PbSnSe2 in P4/mmm, #123, (001) plane strained biaxially by +1.6%
functional: r²SCAN+SOC
total energy per atom referenced to zero strain: 5.915 meV per atom
avg. in-plane stress (+ = tension): 2.049 GPa

AlN in P42/mnm, #136, +3% [110] uniaxial strain, lateral dimensions fixed
functional: SCAN
total energy per atom referenced to zero strain: 10.58 meV per atom
uniaxial stress (+ tensile, − compressive): 10.50 GPa

BeZnTe2 in R3m, #160, (0001) plane strained biaxially by +1.5%
functional: DFT (PBEsol)
total energy per atom referenced to zero strain: 3.814 meV per atom
avg. in-plane stress (+ = tension): 1.656 GPa

stannite Cu2HgGeS4, shear strain of +1.12% between the [001] and [110] directions
functional: r2SCAN meta-GGA
total energy per atom referenced to zero strain: 0.301 meV per atom
shear stress: 0.434 GPa

V2Ni in Fmmm, #69, (010) plane strained biaxially by -1%
functional: MEAM (force field)
remark: doubtful: it relaxed to a cell whose proportions differ from the given one's by over 8%
total energy per atom referenced to zero strain: 3.079 meV per atom
avg. in-plane stress (+ = tension): -3.923 GPa

Ca2Co4B4ON in Cmmm, #65, -2.4% uniaxial deformation along [100]
functional: CHGNet 0.3.0 (machine-learned potential)
total energy per atom referenced to zero strain: 2.527 meV per atom
uniaxial stress (+ tensile, − compressive): -3.107 GPa

sphalerite (ZnS), shear strain of +6.75% between the [110] and [001] directions
functional: BLYP+D3(BJ)
total energy per atom referenced to zero strain: 13.27 meV per atom
shear stress: 3.231 GPa

NaLuO2 in P63/mmc, #194, -2% uniaxial deformation along [1-100]
functional: r2SCAN meta-GGA
total energy per atom referenced to zero strain: 3.915 meV per atom
uniaxial stress (+ tensile, − compressive): -4.747 GPa

Be2ZnSe3 in Cc, +3.6% biaxial strain in the (001) plane, other dimensions held
functional: PET-OMat-S (machine-learned potential)
total energy per atom referenced to zero strain: 24.46 meV per atom
avg. in-plane stress (+ = tension): 5.189 GPa

stannite Cu2HgSnSe4 in I-42m, #121, +0.5% uniaxial deformation along [110]
functional: SevenNet-l3i5+D3(BJ) (machine-learned potential)
total energy per atom referenced to zero strain: 0.087 meV per atom
uniaxial stress (+ tensile, − compressive): 0.230 GPa

InGa5Te3Se3 in Cm, #8, +2% [010] uniaxial strain, lateral dimensions fixed
functional: r²SCAN+D3(BJ)
total energy per atom referenced to zero strain: 2.805 meV per atom
uniaxial stress (+ tensile, − compressive): 1.534 GPa

Ti3Pd5 in P4/mmm, #123, (001) plane strained biaxially by +1.5%
functional: MEAM (force field)
total energy per atom referenced to zero strain: 3.323 meV per atom
avg. in-plane stress (+ = tension): 2.365 GPa

L10 FePt, +3% uniaxial deformation along [100]
functional: DFT (PBEsol)
remark: doubtful
total energy per atom referenced to zero strain: 11.71 meV per atom

NaIn2GaI4 in P2/m, #10, -0.75% uniaxial deformation along [001]
functional: r2SCAN meta-GGA
total energy per atom referenced to zero strain: 0.094 meV per atom
uniaxial stress (+ tensile, − compressive): -0.104 GPa

Si4GeSn3 in Pmm2, #25, (010) in-plane biaxial strain of +1.6%, no out-of-plane cell relaxation
functional: HSE06 hybrid DFT
total energy per atom referenced to zero strain: 6.853 meV per atom
avg. in-plane stress (+ = tension): 2.590 GPa

In3Al3NP5 in P3m1, #156, +0.5% uniaxial deformation along [1-100]
functional: rMS-RPBEl
total energy per atom referenced to zero strain: 0.116 meV per atom
uniaxial stress (+ tensile, − compressive): 0.475 GPa

CdHg3STe3 in Amm2, #38, (001) plane strained biaxially by +1.6%
functional: r2SCAN meta-GGA
total energy per atom referenced to zero strain: 1.794 meV per atom
avg. in-plane stress (+ = tension): 0.529 GPa

BeZnSe2 in P-4m2, #115, +2% [001] uniaxial strain, lateral dimensions fixed
functional: CHGNet 0.3.0 (machine-learned potential)
total energy per atom referenced to zero strain: 2.346 meV per atom
uniaxial stress (+ tensile, − compressive): 1.689 GPa

Al2PAs in Pmc21, #26, +0.5% uniaxial deformation along [100]
functional: PET-OMat-S (machine-learned potential)
total energy per atom referenced to zero strain: 0.196 meV per atom
uniaxial stress (+ tensile, − compressive): 0.564 GPa

Rb3NbSeTe3 in R3m, #160, (0001) plane strained biaxially by +1.2%
functional: DFT-LDA
total energy per atom referenced to zero strain: 0.652 meV per atom
avg. in-plane stress (+ = tension): 0.288 GPa

In3GaAs3Sb in Pm, #6, +1.5% uniaxial deformation along [001]
functional: DFT (PBEsol)
total energy per atom referenced to zero strain: 1.457 meV per atom
uniaxial stress (+ tensile, − compressive): 1.105 GPa

SrCaSb4 in P-1, +0.5% biaxial strain in the (001) plane
functional: r²SCAN+rVV10
total energy per atom referenced to zero strain: 0.417 meV per atom
avg. in-plane stress (+ = tension): 0.403 GPa

MgZn2S3 in P3m1, +1% biaxial strain in the (0001) plane
functional: PET-OMat-S (machine-learned potential)
total energy per atom referenced to zero strain: 1.665 meV per atom
avg. in-plane stress (+ = tension): 1.244 GPa

LuCuSi in P63mc, +1% biaxial strain in the (0001) plane
functional: PET-OMat-S (machine-learned potential)
total energy per atom referenced to zero strain: 1.318 meV per atom
avg. in-plane stress (+ = tension): 1.334 GPa

Mg2Cd3S5 in Imm2, #44, (100) plane strained biaxially by +2%
functional: DFT-LDA
total energy per atom referenced to zero strain: 5.389 meV per atom
avg. in-plane stress (+ = tension): 1.853 GPa

Ba2BeN2 in I4/mmm, #139, -1.5% uniaxial deformation along [100]
functional: revTPSS
total energy per atom referenced to zero strain: 1.251 meV per atom
uniaxial stress (+ tensile, − compressive): -1.275 GPa

Ba2Tl2O5 in Ima2, -1.2% biaxial strain in the (001) plane
functional: PET-MAD-S 1.6 (machine-learned potential)
total energy per atom referenced to zero strain: 2.254 meV per atom
avg. in-plane stress (+ = tension): -1.658 GPa

LuIr in P63/mmc, #194, +2.4% uniaxial deformation along [0001]
functional: MACE-MPA-0 (machine-learned potential)
remark: doubtful: it relaxed to a cell whose proportions differ from the given one's by over 8%
total energy per atom referenced to zero strain: 4.229 meV per atom
uniaxial stress (+ tensile, − compressive): 2.628 GPa

GeSi8C in R3m, #160, (10-10) plane strained biaxially by +0.5%
functional: PET-OMat-S (machine-learned potential)
total energy per atom referenced to zero strain: 0.517 meV per atom
avg. in-plane stress (+ = tension): 0.936 GPa

Sc2SbAsO6 in R3m, #160, (10-10) plane strained biaxially by -1.6%
functional: r2SCAN meta-GGA
total energy per atom referenced to zero strain: 3.112 meV per atom
avg. in-plane stress (+ = tension): -2.132 GPa

PbNb2O6 in C2/m, #12, (001) plane strained biaxially by -1.5%
functional: DFT (PBEsol)
total energy per atom referenced to zero strain: 3.964 meV per atom
avg. in-plane stress (+ = tension): -2.877 GPa

Al2BP3 in P3m1, #156, (0001) plane strained biaxially by -0.5%
functional: DFT (PBEsol)
total energy per atom referenced to zero strain: 0.547 meV per atom
avg. in-plane stress (+ = tension): -0.994 GPa